DFT results

| Formula | Space group | Case | Method | Cell volume per atom [Å^3/atom] |
|---|---|---|---|---|
| Al₂Ga₃Sb₅ | R3m | - | SevenNet-0 (machine-learned potential) | 30.2 |
| O₈SiSn₃ | P2 | +3% uniaxial strain along [100] | rigid-ion Morse (force field) | 11.1 |
| Si₄Ti₃Zr | Pm | -1% biaxial strain in the (001) plane | DFT-r2SCAN | 15.4 |
| InMnNi₄ | P6₃mc | - | DFT-PBE | 12.9 |